[r²SCAN] CaPtGa in P-6m2, neutral Ga-on-Ca antisite, 36-atom cell: average DOS within approximately ±0.4 eV of the Fermi level = 0.505 states/eV per atom
[PBEsol] Sc7Ge2Te2 in Imm2, neutral native Ge interstitial, relative to the pure elements, supercell of 33 atoms: ΔE_f = -0.15 eV
[r2SCAN+SOC] LaYSeS in R3m, (11-20) surface plane, 12.1 Å thick layer: calculated band gap E_g = 0.00 eV
[LDA] RbLi2BiCl6 in R-3, (11-20) surface plane, 9.9 Å thick layer (remark: doubtful: it includes the strain energy of another functional's geometry): γ_surf = 0.25 J/m2
[PBEsol] Mg6RhAg in I4/mmm, (100) surface, 4.6 Å film: γ_surf = 0.97 J/m2
[PET-OMAD-S (machine-learned potential)] Sc4Zr in I4/m: wavenumber of the lowest-lying optical phonon at the Brillouin zone centre (negative if imaginary) = 100.7 1/cm
[HSE06] MgIn2GeN4 in I-42m, Zn at the Mg position, 1 out of 4: ΔE_sub = 1.54 eV
[r²SCAN] Ba2TlNbO6 in R-3, neutral Tl-on-Ba antisite, 30-atom cell: total magnetic moment per cell = 1 μB, largest local magnetic moment (spin contribution) = 0.227 μB
[r2SCAN+SOC] ε-TaN in P-62m: average DOS within approximately ±0.4 eV of the Fermi level = 0.100 states/eV per atom
[optB88-vdW] Fe9Co2Pt in P4/mmm, neutral Co-site vacancy, relative to the pure elements, supercell of 24 atoms (remark: doubtful: it includes the strain energy of another functional's geometry): ΔE_f = 1.95 eV
[MACE-MPA-0 (machine-learned potential)] Ni2Si in P-62m, (10-10) surface plane, 11.1 Å thick layer: γ_surf = 2.28 J/m2
[DD-r2SCANH] TlMnAlF6 in P312, neutral interstitial H, calculated in a cell of 27 atoms (remark: doubtful): calculated widest band gap in the vicinity of the Fermi level = 6.306 eV